First-principles data

[r2SCAN] tetragonal Ni2Pd3Pt5 [P4/mmm], (105) surface: work function = 5.27 eV
[r2SCAN] monoclinic Mn4ScN5 [C2/m], (201) surface: work function = 3.62 eV
[r2SCAN] PaV2Si2C [I4/mmm], (103) surface: work function = 4.04 eV
[r2SCAN] tetragonal Fe4Pd4B [I4/mmm], (211) surface: work function = 4.52 eV
[r2SCAN] rhombohedral Y2ON [R-3m], (10-17) surface: work function = 2.20 eV
[r2SCAN] orthorhombic MnPd2 [Pnma], (013) surface: work function = 4.63 eV
[r2SCAN+rVV10] hexagonal Er2RhSi3 [P63/mmc], (11-22) surface: work function = 3.84 eV
[r2SCAN] orthorhombic ScPd7 [Cmmm], (100) surface: work function = 4.86 eV
[r2SCAN] HfPt5Be [P4/mmm], (111) surface: work function = 4.94 eV
[r2SCAN] orthorhombic Ti3TaN2 [Cmcm], (011) surface: work function = 4.26 eV
[r2SCAN] tetragonal MgMo2Si2 [P4/mbm], (221) surface: work function = 4.41 eV
[r2SCAN+rVV10] rhombohedral NaTaB3 [R-3m], (0001) surface: work function = 3.75 eV